La8Sb7 (Fm-3m); r2SCAN meta-GGA; energy gain of the FM state over the most stable alternative spin configuration 3 meV per magnetic atom
Al2USi2 (P-3m1); r2SCAN meta-GGA; energy gain of the FM state over the most stable alternative spin configuration 31 meV per magnetic atom
Fe3ZnAlB3 (Cmcm); r2SCAN meta-GGA (remark: the magnetic order is undecided); energy gain of the FM state over the most stable alternative spin configuration 2 meV per magnetic atom
Y2Co2I (P-6m2); r2SCAN meta-GGA (remark: the magnetic order is undecided); energy gain of the FM state over the most stable alternative spin configuration 2 meV per magnetic atom